crystal, space group, system, method, remark, result
O-site F dopant in a-InGaZnO4, -, "threefold O site in the pristine host, with Ga at 1.89 Å, Zn at 1.95 Å and In at 2.12 Å", DD-PBE0, a learned potential made the glass; not checked against measurements; one site in one model, trap depth E_c − E_t (-1/+1) -0.97 eV
"gaseous 1,3-C4H6", -, "name: 1,3-butadiene", binary-encounter-Bethe (BEB) theory on Hartree-Fock orbitals with an ωB97M-V threshold, not checked against measurements, total electron-impact ionization cross section at 10 eV 0.190 Å²; total electron-impact ionization cross section at 12 eV 0.567 Å²; total electron-impact ionization cross section at 15 eV 1.43 Å²; total electron-impact ionization cross section at 20 eV 3.35 Å²; total electron-impact ionization cross section at 30 eV 6.36 Å²; total electron-impact ionization cross section at 50 eV 8.91 Å²
"Sn-doped non-polar orthorhombic Hf0.5Zr0.5O2 (Pbcn), Sn on 6.25% of cation sites, 3.12% of O sites vacant and uncompensated", -, "relaxed lattice parameters and positions (zero stress), one Hf15Zr15Sn2O62 SQS, no configurational averaging", HSE06 on r²SCAN+rVV10 geometries, not checked against measurements, total energy relative to the ferroelectric orthorhombic phase (Pca21) 58.6 meV per formula unit
amorphous Al2O3 with 7.2 OH per nm², -, "WCl5 adsorbed on a full inhibitor layer of bis(dimethylamino)dimethylsilane (bound by SiMe2(NMe2)2 + H* → SiC4H12N* + C2H7N; 1.8 per nm²), less one molecule per cell,, 1.11 nm² cell, gas at 10 Pa", transition-state theory on optB88-vdW//r²SCAN+rVV10, not checked against measurements; one patch of a glass that a learned potential made; the slab has a lower form; with estimated vibrations, "log10 θ_mol,eq (fractional, non-reactive) at 400 °C -1.0"
ZrO2, Pca21, Cr(i), DFT-r2SCAN, this charge state isn't settled, Cr–O nearest-neighbour bond length for charge 0 1.95 Å
"amorphous mixed oxide of indium, gallium and zinc in the atomic proportions 2:1:1", -, "Ga atom (bonded to 4 O at 1.85 to 1.97 Å), quenched structure 7, no defects", r²SCAN with semicore states, such values missed their lab check; a learned potential made the glass, ⁷¹Ga QCC (C_Q) 31.8 MHz
4H-SiC, P63mc, "Zr on C's site, on the 2a site with 4 Si neighbours at a mean 1.89 Å", DFT-r2SCAN, -, Zr–Si nearest-neighbour bond length for charge +4 2.33 Å; off-center displacement of Zr (charge state +4) 1.05 Å; Zr–Si nearest-neighbour bond length for charge +3 2.34 Å; off-center displacement of Zr (charge state +3) 1.01 Å; Zr–Si nearest-neighbour bond length for charge +2 2.34 Å; off-center displacement of Zr (charge state +2) 0.96 Å
gaseous NiBr, -, name: nickel monobromide, B2GP-PLYP-D3(BJ)//ωB97X-D3(BJ), "not checked against measurements; the double hybrid and the other functionals disagree; a ground state's spin is unsure; an electronic state is unsure; not a one-electron transition, so may not be a spectrum's first strong band", vertical detachment energy (VDE) of the anion 0.87 eV